Calculated properties

Compound; Symmetry; System; Functional; Remark; Result
the reaction Al(C2H5)2Cl* → Al(C2H5)2* + Cl* on Al/Cu-terminated η2-CuAl(001) (axes b < c < a); -; -; harmonic transition-state theory on rev-vdW-DF2; this method missed its lab check on barriers; "log10(k_1/s⁻¹), forward step, T = 200 °C 6.1; log10(k_1/s⁻¹), forward step, T = 300 °C 7.3; log10(k_1/s⁻¹), forward step, T = 400 °C 8.1; 300 °C reverse rate constant per site at unit coverages, log10(k/s⁻¹) 8.3; log10 of the probability of reaction per surface impingement from the gas at 300 °C 0.0"
fully NH-covered TiN(111), with NH on the N sites that continue the bulk lattice; -; "C atom (in C6H18N3Ti; bonded to 3 H and C; one of 2 alike) of the adsorbed product of the step N-Ti(NEtMe)3* + NH3 → N-Ti(NH2)(NEtMe)2* + HNEtMe (earlier: Ti(NEtMe)4 binds at N-H and loses NEtMe as HNEtMe), adsorbed at an areal density of 1.08/nm²"; r2SCAN ΔSCF on r2SCAN+rVV10 geometries; "not checked against measurements; an idealized termination; the product may have lower forms; the hole is probably overscreened in this small cell; a charge-transfer final state, so the main line may lie higher"; "core-level C 1s binding-energy shift (relative to C bonded to 3 H and C in gaseous Ti(NEtMe)4, after adding the adsorbate-free surface's work function) -1.64 eV; final-state (screening) part of the C 1s shift (relative to C bonded to 3 H and C in gaseous Ti(NEtMe)4, after adding the adsorbate-free surface's work function) -0.93 eV"
tetragonal rutile SnO2; -; Ir_Sn defect, charge +1, spin 1, about D2h symmetry, nucleus: Sn with 6 O at 2.05 to 2.15 Å, 3.73 Å from the atom with the most spin, mean of 4 alike; PBEsol on HSE06 geometries; -; spin density integrated over the atom's Voronoi cell 0.003 electrons
InCl2(hfac)(g) → InCl2(g) + hfac(g); -; hfac: hexafluoroacetylacetonato; B2GP-PLYP-D3(BJ)//ωB97X-D3(BJ); not checked against measurements; bond dissociation energy at 0 K 3.96 eV
HfZrO4; Pc; Cr on Hf's site, polar orthorhombic phase, Hf and Zr in alternate (001) planes, charge -2, spin 2, about C1 symmetry, nucleus: O with 2 Zr at 2.06 to 2.18 Å and 1 Hf at 2.11 Å, 2.5 Å from the atom with the most spin; PBEsol on HSE06 geometries; the sign means little, as η is near 1; nuclear quadrupole coupling constant of ¹⁷O 1.24 MHz
antimony substituted for silicon at the coincidence interface between silicon-terminated CoSi2(111) and titanium (0001); -; Si site, d = 0.9 Å from interface, 0.86 nm²/solute atom, surface cells 7:12, twist θ = 10.9°, ε(Ti) = -2.2% and -2.2%; DFT-r2SCAN; "not checked against measurements; an idealized interface, with no sites tried inside the Ti; the partner has distorted; the host has moments that may be an artifact; the interface was relaxed in a higher electronic state"; E_seg relative to a substitutional site in bulk CoSi2 (negative if bound) -0.44 eV
adsorbate-free Ru(0001) surface; -; ordered monolayer of the carboxylic acid C7HF5O2 (R-COOH → RCOO* + ½ H2, R = pentafluorophenyl), grafting density 2.65 molecules/nm², 1 per simulation cell; rev-vdW-DF2; not checked against measurements; "ΔE_rxn per molecule (vs uncoated surface + gas, negative if favourable) -1.69 eV; grafting energy per unit area from the vapour onto the ungrafted surface (negative = favourable) -4.5 eV/nm²; Φ_bare 5.33 eV"
amorphous In-Zn oxide (In:Zn = 1:5); -; "Zn atom (bonded to 4 O; 2.58 Å from the defect) at interstitial H (charge +1; as a hydroxyl; nearest metals Zn at 2.2 Å, Zn at 2.3 Å, Zn at 2.4 Å, Zn at 2.5 Å and Zn at 2.6 Å)"; DFT-r2SCAN; "such values missed their lab check; a learned potential made the glass"; "⁶⁷Zn quadrupolar coupling constant C_Q 12.5 MHz; asymmetry η_Q of the quadrupole coupling tensor 0.65"
bare W(110); -; "band of the C-O stretch of CO bonded to Mo (the 2nd highest in wavenumber of 3 such; one mode per cell) at the reacting site after the step Mo(CO)6 → Mo(CO)5* + CO*, 1.1 nm² cell"; DFT-PBEsol; the product may have lower forms; mean bond length ⟨r⟩ of the stretching bonds 1.151 Å
the reaction Pt(PF3)* → Pt* + PF3* on Si-terminated PtSi(011) (axes b < a < c) precovered with 10.1 Si per nm²; -; 1.58 nm² cell; r2SCAN+rVV10//rev-vdW-DF2; "the same calculation in rev-vdW-DF2 missed its lab check on clean surfaces' barriers; the saddle has no imaginary mode on a rigid slab"; activation energy (E_a) relative to the adsorbed reactant state 1.80 eV
the reaction SiH3Cl* → SiH2Cl* + H* on Si-terminated NbSi2(10-12) precovered with 7.8 CH3O per nm²; -; 1.53 nm² cell; r2SCAN+rVV10//rev-vdW-DF2; "the same calculation in rev-vdW-DF2 missed its lab check on clean surfaces' barriers; the surface itself rearranges; an adsorbed state may be short-lived; it may split as it lands; the layer rearranges into a higher form than its reference, and a lower one may exist; the barrier may be far too high, as the top wasn't joined to the reactant; no saddle, as the path falls straight to the products"; top of the proposed energy profile, referenced to the adsorbed reactant 0.89 eV
shorted metal-insulator-metal capacitor with RuAl(110) electrodes and a wurtzite AlN(0001) dielectric; -; 8 cation planes thick, CsCl-type RuAl strained to fit the film, abrupt single-domain model, polarized from bottom to top, with one N vacancy in the outermost layer at the bottom interface, one per 83 Å², neutral cell, planes counted from the interface that the polarization points away from; r2SCAN+rVV10; "not checked against measurements; the electrode is strained by up to 6.2%; an electrode reconstructed"; "plane-resolved DOS at E = E_F in cation plane no. 1 0.0083 per eV per cation; plane-resolved DOS at E = E_F in cation plane no. 2 0.00055 per eV per cation; plane-resolved DOS at E = E_F in cation plane no. 3 6.1e-05 per eV per cation; plane-resolved DOS at E = E_F in cation plane no. 4 1.3e-05 per eV per cation; plane-resolved DOS at E = E_F in cation plane no. 5 6.1e-05 per eV per cation; plane-resolved DOS at E = E_F in cation plane no. 6 0.00052 per eV per cation"
β-Si3N4(0001) with 6.0 NH2 and 6.0 NH groups per nm², F-substituted at 4.0 NH2 sites per nm²; -; one impact of a neutral 25 eV Ar atom, at normal incidence, lateral offsets 1.43 Å from F (0.2 Å down from the top) and 1.64 Å from H (0.8 Å down from the top), surface at 0 K; r2SCAN molecular dynamics; "not checked against measurements; one trajectory, not a mean"; "outgoing kinetic energy of the scattered argon projectile 2.69 eV; E_out/E_in for reflected Ar 10.8 %; polar emission angle of reflected argon, measured from the target normal 20 degrees; lab-frame scattering angle of reflected Ar w.r.t. its incident direction 160 degrees"
nitrided SiO2 on Si0.75Ge0.25(110) strained to the Si lattice constant; -; "O atom (bonded to 2 Si at 1.61 to 1.64 Å with an angle of 159°; 3.1 Å from the defect's centre; 0.7 Å into the amorphous SiO2 from the interface) at a Si dangling bond (backed by two Si and one Ge) (charge 0; spin moment 1 μB; 0.7 Å into the Si0.75Ge0.25 from the interface) in a stack"; PBEsol ΔSCF on HSE06 geometries; "atoms' shifts narrowly missed their lab check; one small model of the interface; the mean of any spin-split line"; O 1s binding energy shift with respect to the same atom without the defect -0.04 eV
the reaction CH2NH2* → CH2* + NH2* on Si-terminated Mo5Si3(110); -; -; harmonic transition-state theory on optB88-vdW//rev-vdW-DF2; the same calculation in rev-vdW-DF2 missed its lab check on barriers; "log10(k_1/s⁻¹), forward step, T = 200 °C 1.8; log10(k_1/s⁻¹), forward step, T = 300 °C 3.8; log10(k_1/s⁻¹), forward step, T = 400 °C 5.2; 300 °C reverse rate constant per site at unit coverages, log10(k/s⁻¹) -4.6"
monoclinic HfO2; -; O_i–H_i center, spin magnetic moments of 1 and 0 μB in charge states -2 and -3, respectively, metastable in charge state -2; HISS; "one charge is never the lowest (negative U); the pair isn't bound at some charges; such values missed their lab check"; emission linewidth at 0 K for electron capture by the -2 charge state 0.76 eV
Sb at the Σ5 (210)/[001] symmetric tilt GB in body-centred cubic Mo; -; Γ = 1/0.89 atoms/nm²; DFT-r2SCAN; this method missed its lab check; E_seg at the most favorable segregation site, relative to a substitutional site in bulk Mo (negative if bound) -0.77 eV
gallium zinc oxide (amorphous, 2 Ga per 1 Zn); -; "Ga atom (bonded to 4 O; 3.82 Å from the defect) at an O vacancy holding two H (charge +2; as one H on metal and a hydroxyl; the missing O was bonded to 2 Ga and 2 Zn; nearest metals Ga at 1.7 Å, Ga at 2.3 Å, Zn at 2.4 Å, Zn at 2.5 Å and Ga at 3.5 Å)"; HSE06 on r2SCAN geometries; "such values missed their lab check; a learned potential made the glass"; ⁷¹Ga quadrupolar coupling constant C_Q -12.7 MHz
freestanding corundum-type Ga2O3 (α phase, R-3c) nanosheet with (10-10) faces and a thickness of 3 cation layers; -; Miller indices referred to a 5.0 × 5.0 × 13.4 Å cell, clean surface; r2SCAN+rVV10; "not checked against measurements; the film left that phase as it relaxed, and what it became depends on the search"; "average metal–oxygen bond distance for O bonded to 2 cations on the side with the higher vacuum level 1.79 Å; mean Bader charge on O atoms coordinated to 2 cations on the higher-vacuum-level face -1.22 e; average metal–oxygen bond distance for O bonded to 3 cations on the side with the higher vacuum level 1.95 Å; mean Bader charge on O atoms coordinated to 3 cations on the higher-vacuum-level face -1.25 e"
Al(CH3O)(CH3) adsorbed on Al-terminated D023-ZrAl3(110); -; -; rev-vdW-DF2; this method missed its lab check; energy of formation from Al(s), CH4(g), H2O(g) and H2(g) -0.66 eV
Al2Ca; Fd-3m, cubic; V_Ca–O_i center; r2SCAN + defect scattering theory; not checked against measurements; residual resistivity per atomic percent in the dilute limit 16.2 μΩ cm per at.%
bilayer of boron phosphide on WSSe (Se-W-S from the bottom) midway between AbA Ba and AbA Cb stacking; -; stacking order: bottom → top, anions: uppercase, in-plane lattices: strained to match; DFT (LDA); not checked against measurements; "ΔE relative to AbA Ba stacking -4.42 meV per unit cell; vertical separation between the closest atomic planes of neighboring layers 3.352 Å; Δφ (electrostatic potential in vacuum, above minus below) -544.0 mV"
h-BN; P63/mmc; O on N's site next to interstitial H, at the measured lattice, charge +1, spin 1/2, about Cs symmetry, nucleus: B with 3 N at 1.43 to 1.45 Å, 2.97 Å from the atom with the most spin, mean of 2 alike; DFT-HSE06; -; "C_Q(¹¹B) 3.67 MHz; asymmetry of the EFG tensor 0.13; spin density integrated over the atom's Voronoi cell 0.008 electrons; N_s↑ − N_s↓ in the atom's PAW sphere -0.001 electrons; p-orbital spin population in the atom's PAW sphere 0.002 electrons"
polar o-HfO2 with 12.5% of the cations replaced by La and 3.12% of the O sites left vacant as compensation; -; epitaxial constraint: polar phase (111), biaxial strain 0%, orientation of lowest energy for this phase, 1 SQS, Hf28La4O62; DFT-PBEsol; not checked against measurements; "shortest pseudocubic lattice parameter 5.101 Å; intermediate pseudocubic lattice parameter 5.142 Å; pseudocubic long-axis length 5.250 Å"
Zn2SnO4 (P4122), with 12.5% of Zn replaced by Ce (3.1 × 10^21 cm^-3); -; periodic supercell, dopant charge state q = 0, site next to 4 O, undoped r2SCAN cell parameters, SOC not included; TASK on r2SCAN geometries; not checked against measurements; "mean energy of the lowest majority-spin Ce f level in the conduction band (above the valence band edge) 4.14 eV; bottom of the lowest majority-spin Ce f level in the conduction band (above the valence band edge) 4.12 eV; top of the lowest majority-spin Ce f level in the conduction band (above the valence band edge) 4.15 eV; filling of the lowest majority-spin Ce f level in the conduction band 100 %; share on Ce of the lowest majority-spin Ce f level in the conduction band 98 %"
polar Pca2₁ phase of HfO2 doped with N on 3.12% of anion sites and compensated by vacancies on 1.56% of O sites; -; (111) orientation, -2% equibiaxial strain, Hf32O61N2 simulation cell, homogeneous P reversal via polar/spacer layer role exchange; DFT (LDA); "the same calculation in r2SCAN+rVV10 missed its lab check; real films switch at far lower fields"; "intrinsic coercive field from max. dE/dP along the path, forward switching 12.4 MV/cm; backward-switching intrinsic E_c, from the steepest gradient of the energy–polarization path 9.6 MV/cm"
Y substituting for Ta in amorphous Ta4N; -; site-averaged; PBEsol on r2SCAN geometries; "not checked against measurements; a learned potential made the glass; only 1 site gave a value; sites were chosen for an easy hop of the host's atom"; "migration barrier into a neighboring Ta vacancy 0.22 eV; vacancy-hop activation energy relative to Ta self-diffusion (migration barrier difference minus binding energy) -1.51 eV"
the aqueous cleavage of the Sn-O bond of Sn(OH)F2-OSn(OH)3 (a cluster model of SnO2) by HF with H3O⁺; -; 3 further explicit waters, etchant at 1 mol/L, its parts already together, a path on which the metal first binds the new group; r2SCAN-D4/SMD//B3LYP-D4; "this method missed its lab check; the change with temperature is unreliable; the metal has fewer neighbors than in many solids, so may react far more easily than its film; the metal may hold too few waters; ωB97M-V's barriers on metals are below measured ones; forms with a further bridge, which can be much lower, were left out"; decadic logarithm of the Eyring–Polanyi rate per bond in s⁻¹ at 80 °C with the pre-formed etchant complex at 1 mol dm⁻³ 2.6
α-cristobalite SiO2(101) surface with 4.9 single silanol groups per nm²; -; band of the Si-O stretch of OH bonded to Hf and Si (one mode per cell) at the reacting site before the step O-HfCl2(OH)* + H2O → O-HfCl(OH)2* + HCl (earlier: HfCl4 binds at O-H and loses Cl as HCl, then H2O replaces the grafted group's Cl with OH, releasing HCl), computational cell 1.6 nm² in area; rev-vdW-DF2; such values missed their lab check in r2SCAN+rVV10; harmonic vibrational frequency 812 cm-1
dissociation of adsorbed SiH3CH3 into adsorbed CH3 and SiH3 on the Si-terminated Mo3Si(110) surface precovered with 8.9 silicon atoms per nm²; -; slab area 1.35 × 10⁻¹⁴ cm² per cell; r2SCAN+rVV10//rev-vdW-DF2; not checked against measurements; ΔE_rxn (species adsorbed separately) -1.23 eV
CH2CH* decomposition to CH2* and CH* over the Si-terminated (210) facet of HfSi (lattice parameters ordered b < c < a); -; -; r2SCAN+rVV10//rev-vdW-DF2; the same calculation in rev-vdW-DF2 missed its lab check; activation energy (E_a) relative to the adsorbed reactant state 1.75 eV
gas-phase SiH2Cl2 activation by RuCl2(CO)2 through oxidative addition to yield RuH(SiHCl2)Cl2(CO)2; -; -; PBE0-D3(BJ)//ωB97X-D3(BJ); "the same calculation in ωB97M-V missed its lab check on transition metals' reaction enthalpies; a species has a lower, rearranged form; a species has a lower isomer"; Δ_rH(298 K) -45.5 kJ mol⁻¹